Computed values

monoclinic Cu2 Ge1 Pd6 (C2/m) | r2SCAN+SOC | volume: 14 Å³/atom
tetragonal Ag1 C1 Cr1 Y2 (P4/mmm) | PBEsol | density of states within about 0.4 eV of the Fermi level: 0.581 states/eV per atom | spin polarisation near the Fermi level: -16.00 % | largest spin moment on one atom: 1.955 μB